Computed values

HSE06 predicts that a vacancy–vacancy defect pair (VO–VO) in rock-salt MgO (charge +1, spin 1/2, about D2h symmetry, nucleus: Mg with 4 O at 2.05 to 2.11 Å, 3.03 Å from the atom with the most spin, mean of 2 alike) (remark: the isotropic part lacks core polarization) has an isotropic ²⁵Mg hyperfine coupling a of 16.3 MHz and an axial ²⁵Mg hyperfine coupling b (A∥ = a + 2b) of -1.50 MHz.